{"compound": "Pd5Pt", "space_group": "#12", "system": "(0 1 0) slab, 4.1 Å thick", "method": "DFT (r2SCAN)", "electron work function [eV]": 4.61}
{"compound": "Cs4F3Br", "space_group": "#47", "method": "PET-MAD-S 1.6 (machine-learned potential)", "atomic volume [Å^3/atom]": 33.3}
{"compound": "ordered In0.5Ga0.5BN2", "space_group": "#121", "system": "neutral vacancy on the In sublattice, 32-atom cell, chemical potentials of the pure elements", "method": "OFR2", "remark": "doubtful: it includes the strain energy of another functional's geometry", "energy of formation [eV]": 3.13}
{"compound": "Pt4SSe5Te2", "space_group": "P1", "system": "neutral Se interstitial, 24-atom cell", "method": "HISS", "N(E) within ~0.4 eV of E_F [states/eV per atom]": 0.151}
{"compound": "ordered Cd0.5Hg0.5S", "space_group": "#166", "system": "(10-10) slab, 5.9 Å thick", "method": "r²SCAN+D3(BJ)", "ionization potential [eV]": 4.54}
{"compound": "Cu3Ag5", "space_group": "#12", "system": "(1 0 0) slab, 4.5 Å thick", "method": "DFT (r2SCAN)", "remark": "doubtful", "N(E) within ~0.2 eV of E_F [states/eV per atom]": 0.324}
{"compound": "Co2TeO3Cl2", "space_group": "P21/m", "system": "sheet, 2 layers", "method": "N12", "largest local spin magnetic moment μ_spin [μB]": 2.451}
{"compound": "ordered InTe0.5Se0.5", "space_group": "#164", "system": "2D sheet, number of layers: 1", "method": "PBEsol+D3(BJ)", "remark": "doubtful: it includes the strain energy of another functional's geometry", "formation energy [eV/atom]": -0.19}